We ran DFT-r2SCAN on Cu$_{2}$CdSiTe$_{2}$Se$_{2}$ (Fmm2) and found that its density is 5.62 g/cm^3, its E$_{compound}$ − E$_{competing}$ phases is 35 meV atom⁻¹ and its E$_{coh}$ is 3.22 eV/atom.
When Ag$_{2}$CdSiSe$_{4}$ (I$\bar{4}$) is calculated with r2SCAN+rVV10, the V/N is 25.3 Å³ per atom.
We ran r2SCANh on DyAsO4 (I41/amd) (remark: 4f moments left out) and found that its net magnetization is 0.00 μB/atom.
We ran spin-polarised G0W0 from r2SCAN (with r2SCAN+U's spin-orbit coupling added) on monoclinic NaNiO$_{2}$ (start: r²SCAN) and found that its spin–orbit-corrected G₀W₀(r²SCAN) bandgap is 1.13 eV, its splitting between majority- and minority-spin CBMs in r²SCAN-based G0W0 with spin-orbit interaction is 0.00 eV and its energy of the lowest unoccupied d level above the conduction band minimum (G0W0 on r2SCAN, with SOC) is 0.00 eV.
We ran r2SCAN+rVV10 on Ag2ZrF7 (C2/c) and found that its density is 6.25 g/cm^3, its E$_{compound}$ − E$_{competing}$ phases is 5 meV atom⁻¹ and its E$_{coh}$ is 4.55 eV/atom.
When Sc$_{2}$RuIn (P4/mmm) is calculated with r2SCAN, from the Fermi surface, the ⟨ħω_p⟩ is 4.33 eV.
When Mg$_{2}$PbSiP$_{4}$ (I$\bar{4}$) is calculated with AMSET without the carriers' screening of phonons (r2SCAN's bands fitted to HSE06's, with spin-orbit coupling), the AMSET-calculated electron mobility μ$_{e}$ at 900 K is 34 cm²/(V s), the AMSET power factor at 900 K and optimal electron doping is 9.9 μW/(cm K²), the n-type Seebeck coefficient S (10¹⁹ cm⁻³, 900 K, AMSET) is -334 μV K⁻¹, the peak n-type ZT at 900 K with an assumed lattice thermal conductivity is 0.59, the AMSET-calculated n-type mobility at 900 K along the axis with the second-highest mobility is 30 cm²/(V s) and the inverse electron lifetime due to polar phonons in the impurity-free crystal at 900 K is 99.6 per ps.
When CdIn$_{2}$Po$_{4}$ (I$\bar{4}$) is calculated with r2SCAN+rVV10, the density is 7.39 g/cm^3 and the E$_{coh}$ is 2.65 eV/atom.